compound  system  method  remark  vacuum level shift on adsorption [eV]
EtOH adsorbed on Si(111), with one F on each top Si atom  coverage 0.87 × 10¹⁴ cm⁻², molecular state  r²SCAN+rVV10  an idealized termination  -0.74